Simulation summary

[DFT-PBEsol] ordered Sn0.125Si0.875 [P-4m2], (001) in-plane biaxial strain of +2.4%: volume per atom = 22.2 Å³ per atom
[DFT-r2SCAN] Hf2GeN4 [I-42d] (remark: without LO-TO splitting): highest optical phonon frequency at Γ = 796 cm-1